| Crystal | Space group | Case | Method | Result |
|---|---|---|---|---|
| orthorhombic Hg₃S₂Se | No. 44 | using the Cd₃S₂Se cell parameters | r²SCAN | frequency of the lowest Γ-point optical mode (negative values denote imaginary frequencies) 15.26 1/cm |
| tetragonal AlGaPbSe₄ | No. 125 | - | PBEsol | electron band mass 0.14 m_0 |